Simulation summary

GeZr₂O₆ in No. 5 was studied in SevenNet-l3i5 (machine-learned potential) (remark: doubtful; without LO-TO splitting), where its ω_max(Γ) equals 942 1/cm.